| compound | space group | case | method | remark | result |
|---|---|---|---|---|---|
| tetragonal Cs2Mg2PAs | P4mm | - | DFT (r2SCAN) | - | density 3.858 g/cm³; mean distance to the nearest neighbour 2.991 Å; lattice constant a 4.574 Å; lattice constant c 8.647 Å; mean distance from the Cs site to its 13 nearest neighbours 3.879 Å |
| In4AlN2As3 | R3m | - | MS1 | - | energy of formation -0.05 eV per atom |
| ZnHfN2 | P3m1 | - | DFT-PBEsol | - | energy of formation -1.06 eV per atom |
| tetragonal Cr5S4 | I4/m | cell parameters taken from V5S4 | PET-OMat-S (machine-learned potential) | without LO-TO splitting | top optical phonon 370 cm⁻¹ |